DFT (r2SCAN) run on zinc-blende magnesium selenide, -1.6% (001) biaxial strain finished: E_strained − E_unstrained = 2.180 meV/atom, mean in-plane normal stress in the tension-positive convention = -0.821 GPa
vdW-DF2 run on Mg2GeO4 (Fd-3m), +3% uniaxial strain along [001], other dimensions held finished: E_strained − E_unstrained = 6.752 meV/atom, uniaxial normal stress (compression negative) = 6.820 GPa
DFT-PBEsol run on TiSiC₂ (No. 156), [0001] axis strained uniaxially by -1% finished: E_strained − E_unstrained = 0.437 meV/atom, uniaxial normal stress (compression negative) = -1.045 GPa
hybrid DFT (HSE06) run on Lu₂PdAg (No. 123), uniaxial [110] strain of +1.5%, laterally clamped finished: E_strained − E_unstrained = 1.856 meV/atom, uniaxial normal stress (compression negative) = 1.910 GPa
MACE-MPA-0 (machine-learned potential) run on BaSrO₄ (No. 65), +1% (100) biaxial strain finished: E_strained − E_unstrained = 1.593 meV/atom, mean in-plane normal stress in the tension-positive convention = 1.528 GPa
SevenNet-l3i5 (machine-learned potential) run on MoPdNi₂Ge₂ (No. 99), [001] axis strained uniaxially by -1% finished: E_strained − E_unstrained = 0.685 meV/atom, uniaxial normal stress (compression negative) = -1.591 GPa
PBEsol+D3(BJ) run on beta-magnesium silicide, +1% (111) biaxial strain finished: E_strained − E_unstrained = 1.876 meV/atom, mean in-plane normal stress in the tension-positive convention = 1.385 GPa
r2SCAN+D3(BJ)-ATM+SOC run on Cu₂SnCl₆ (No. 146), +3% (0001) biaxial strain finished: E_strained − E_unstrained = 7.764 meV/atom, mean in-plane normal stress in the tension-positive convention = 1.702 GPa
DFT-PBEsol run on GeSi₅C₅Sn (No. 156), +1.6% biaxial (0001) strain at constant perpendicular cell length (remark: doubtful) finished: E_strained − E_unstrained = 7.662 meV/atom
PET-OMat-S (machine-learned potential) run on calcium peroxide (No. 71), -0.75% (100) biaxial strain finished: E_strained − E_unstrained = 0.714 meV/atom, mean in-plane normal stress in the tension-positive convention = -1.165 GPa
DFT (LDA) run on Ge₅SSeTe₃ (No. 8), -1% (001) biaxial strain finished: E_strained − E_unstrained = 1.212 meV/atom, mean in-plane normal stress in the tension-positive convention = -0.831 GPa
PET-OMat-S (machine-learned potential) run on Cu₂B₂S₃Se (No. 5), +2% biaxial (001) strain at constant perpendicular cell length finished: E_strained − E_unstrained = 8.861 meV/atom, mean in-plane normal stress in the tension-positive convention = 4.550 GPa
r2SCAN+rVV10 run on rhombohedral graphite (carbon), shear strain of +2.25% between the [11̄00] and [112̄0] directions finished: E_strained − E_unstrained = 6.358 meV/atom, τ_shear = 10.37 GPa
DFT (r2SCAN) run on CdHg₃Te₄ (No. 38), shear strain of +5.4% between the [001] and [100] directions finished: E_strained − E_unstrained = 6.183 meV/atom, τ_shear = 1.060 GPa
r2SCAN+rVV10 run on SnCdTe2 (P3m1), +1.5% biaxial strain in the (0001) plane finished: E_strained − E_unstrained = 2.790 meV/atom, mean in-plane normal stress in the tension-positive convention = 0.803 GPa
SevenNet-0 (machine-learned potential) run on FeCo₄Mn (No. 191), [0001] axis strained uniaxially by -1.2% finished: E_strained − E_unstrained = 1.326 meV/atom, uniaxial normal stress (compression negative) = -3.210 GPa